Computed values

crystal	system	functional	remark	result
substitutional fluorine impurity (F_O) in amorphous In-Ga-Zn-O of composition In:Ga:Zn = 2:1:1	O site, first shell in the undefected cell: 2 Zn at 1.99, 2.02 Å + 2 In at 2.15, 2.17 Å	HSE06	a learned potential made the glass; not checked against measurements; one site in one model	ΔE_rxn of O vacancy filling (½F₂ reference, charge 0 → +1, E_F = E_C, negative when favored) -4.68 eV; ΔE_rxn of O vacancy filling (½F₂ reference, charge +2 → +1, E_F = E_C, negative when favored) -5.27 eV
substitutional nitrogen impurity (N_O) in low-density (4.75 g cm⁻³) amorphous InGaZnO₄	in place of an O atom that had two Ga neighbors at 1.86 and 1.89 Å and one In neighbor at 2.23 Å	HISS	a learned potential made the glass; not checked against measurements, and a related check on crystals missed; one site in one model	ΔE_rxn of O vacancy filling (½N₂ reference, charge 0 → -1, E_F = E_C, negative when favored) -0.92 eV; ΔE_rxn of O vacancy filling (½N₂ reference, charge +2 → -1, E_F = E_C, negative when favored) -1.83 eV
chlorine incorporated in place of oxygen in an amorphous In-Zn-O network (In-to-Zn ratio of 5 to 1)	at an O site originally bonded to Zn at 2.04 Å, In at 2.27 Å, In at 2.32 Å, In at 2.43 Å, In at 2.53 Å	HISS	a learned potential made the glass; not checked against measurements; one site in one model	ΔE_rxn of O vacancy filling (½Cl₂ reference, charge +2 → +1, E_F = E_C, negative when favored) -2.13 eV
substitutional fluorine impurity (F_O) in amorphous In-Ga-Zn-O of composition In:Ga:Zn = 2:1:3	O site, first shell in the undefected cell: 2 Zn at 1.98, 2.02 Å + 2 In at 2.07, 2.23 Å	HSE06 (relaxed in HSE06)	a learned potential made the glass; not checked against measurements; one site in one model	ΔE_rxn of O vacancy filling (½F₂ reference, charge 0 → +1, E_F = E_C, negative when favored) -4.07 eV; ΔE_rxn of O vacancy filling (½F₂ reference, charge +2 → +1, E_F = E_C, negative when favored) -5.32 eV